First-principles data

Q: What does PBEsol give for an Al atom occupying a Sn lattice site (6-fold site) in CuMn₂Sn₂ in Pmma (12.5% Al)?
A: The density of states within about 0.4 eV of the Fermi level is 0.635 states/eV per atom, the spin polarisation near the Fermi level is -3.65 %, the net spin moment of the cell is 16.01 μB and the largest spin moment on one atom is 2.360 μB.

Q: What does WC give for a (100) slab of RhCu₃ in I4/mmm (7.3 Å film) (remark: doubtful: it includes the strain energy of another functional's geometry)?
A: The surface energy is 2.03 J/m².

Task: estimate the r2SCAN result for ZnCdHgO₃ in C2/m (remark: doubtful: the cell and its end members may not have kept one structure).
Answer: energy of mixing from Cd2HgO3 and Zn2HgO3 in the R-3m structure 32.88 meV/atom

Task: estimate the HSE12s result for Co2Pt2Ni3 in C2/m.
Answer: calculated band gap 0.00 eV

Task: estimate the r2SCAN result for a (112̄0) slab of Rb₄KH₅ in R3̄m (6.2 Å film).
Answer: calculated band gap 2.62 eV

Task: estimate the HSE06 result for a neutral Ge antisite on the Cr site in CrNiGe in Cmcm (24-atom cell).
Answer: density of states within about 0.4 eV of the Fermi level 0.288 states/eV per atom, spin polarisation near the Fermi level 4.43 %, net spin moment of the cell 2.688 μB and largest spin moment on one atom 3.373 μB

Q: What does PBEsol give for Pd₃Ni in P6₃/mmc?
A: The net moment is 0.48 μB per atom.

Task: estimate the MACE-MPA-0 (machine-learned potential) result for HgGa4As4S in R3m (remark: without LO-TO splitting).
Answer: top optical phonon 310 cm⁻¹

Q: What does HSE06 give for a Sn atom occupying a Sb lattice site (site 4 of 6) in a sheet of Sb₂SSeTe (1 in 18) (remark: doubtful: the cells may differ in a second way, such as a distortion that only some of them made, so their differences needn't come from the stated change)?
A: The work function is 5.18 eV.

Task: estimate the r2SCAN result for a neutral vanadium-site vacancy (13-fold site) in V₆Ge₂P in P31m (27-atom cell).
Answer: mean outward shift of the defect site's first shell of neighbours -0.028 Å and largest shift of a host atom 0.095 Å

Task: estimate the HSE06 result for a Sb atom occupying a Ge lattice site in Ag₂GeSSe₂ in Cmc2₁ (1 in 6) (remark: doubtful: it includes the strain energy of another functional's geometry).
Answer: substitution energy 1.19 eV

Task: estimate the r2SCAN+D4 result for a (112̄0) slab of Ba₂AuO₂Br in R3̄m (6.4 Å film).
Answer: electron affinity 1.49 eV

Q: What does MACE-MPA-0 (machine-learned potential) give for a La atom occupying a Mo lattice site (12-fold site) in Mo₃B₂ in P4/mbm (1 in 18)?
A: The substitution energy is 3.50 eV.

Task: estimate the LDA result for a (111) slab of Sc₃Sn in Pm3̄m (5.1 Å film) (remark: doubtful: it includes the strain energy of another functional's geometry).
Answer: surface energy 1.29 J/m²

Q: What does PET-MAD-S 1.6 (machine-learned potential) give for InGaAsSb in Pmm2?
A: The volume is 28.6 Å³ per atom.

Task: estimate the r2SCAN result for a (010) slab of Ta₂VO₆ in C2/m (5.6 Å film).
Answer: ionization potential 2.87 eV

Task: estimate the vdW-DF2 result for a (100) slab of PbCdSnTe₃ in Imm2 (6.6 Å film) (remark: doubtful: it includes the strain energy of another functional's geometry).
Answer: surface energy 0.39 J/m²

Task: estimate the rev-vdW-DF2 result for a Cu atom occupying a Ni lattice site in Ni₂HfGe₂ in I4/mmm (25% Cu).
Answer: density of states within about 0.4 eV of the Fermi level 0.478 states/eV per atom

Task: estimate the r2SCAN+SOC result for Zr5Sn3Si in P63/mcm.
Answer: density of states within about 0.4 eV of the Fermi level 0.551 states/eV per atom

Q: What does r2SCAN give for a (110) slab of LiCdBO₃ in P1̄ (8.8 Å film)?
A: The ionization potential is 5.51 eV.

Task: estimate the r2SCAN result for a Se atom occupying an As lattice site in Cu₃AsS₄ in I4̄2m (1 in 4).
Answer: density of states within about 0.4 eV of the Fermi level 0.279 states/eV per atom

Q: What does r2SCAN give for a (0001) slab of Y₂Ga₃Al₃ in R3̄m (9.3 Å film)?
A: The surface energy is 1.07 J/m².

Q: What does BEEF-vdW give for Pd substituting for Cu (next to 4 Al and 8 Cu) in Cu5Al4 in I4/mmm (1 in 15) (remark: doubtful: it includes the strain energy of another functional's geometry)?
A: The substitution energy is -1.22 eV.

Q: What does PBEsol give for a Hf atom occupying a Ti lattice site (site 1 of 2) in Ti₄MoC₅ in R3̄m (1 in 16)?
A: The density of states within about 0.4 eV of the Fermi level is 0.272 states/eV per atom.